{"formula": "NaLiMgTe2", "sg": "Cm", "xc": "HSE06", "mean electron effective mass [m_e]": 0.20}
{"formula": "Ba2SnO4", "sg": "Ama2", "xc": "GAM", "mean electron effective mass [m_e]": 0.41}
{"formula": "Ag2AlGaCl2Br6", "sg": "P1", "xc": "SOGGA11", "mean electron effective mass [m_e]": 0.74}
{"formula": "Rb4KF5", "sg": "I4/mmm", "xc": "r2SCAN", "mean electron effective mass [m_e]": 0.49}
{"formula": "RhTeBr", "sg": "P21/m", "xc": "r2SCAN+rVV10", "mean electron effective mass [m_e]": 0.36}
{"formula": "BaAg2SiSe2Te2", "sg": "C2", "xc": "TASK", "mean electron effective mass [m_e]": 0.47}
{"formula": "Ca2Ge3O8", "sg": "C2/m", "xc": "r2SCAN+D3(BJ)-ATM", "mean electron effective mass [m_e]": 0.39}
{"formula": "ZrSnS4", "sg": "Imma", "xc": "r2SCAN", "mean electron effective mass [m_e]": 0.27}
{"formula": "Ta2Cr2O11", "sg": "R-3m", "case": "sheet, 2 layers", "xc": "r2SCAN+D3(BJ)", "remark": "doubtful", "mean electron effective mass [m_e]": 0.81}
{"formula": "KFeGaH6", "sg": "C2", "xc": "PBEsol", "mean electron effective mass [m_e]": 1.23}
{"formula": "Ag3AsS4", "sg": "I-42m", "xc": "LDA", "mean electron effective mass [m_e]": 0.10}
{"formula": "InAl5Sb2As4", "sg": "Pm", "xc": "PBEsol", "mean electron effective mass [m_e]": 0.10}
{"formula": "InAlO3", "sg": "Cmc21", "xc": "r2SCAN", "mean electron effective mass [m_e]": 0.32}
{"formula": "Ba2SrAl2As4", "sg": "C2/m", "xc": "r2SCAN", "mean electron effective mass [m_e]": 0.32}
{"formula": "YTeBr", "sg": "Pmmn", "xc": "rVV10", "mean electron effective mass [m_e]": 1.00}
{"formula": "KNa2YCl6", "sg": "R3", "xc": "SCAN", "remark": "doubtful", "mean electron effective mass [m_e]": 5.31}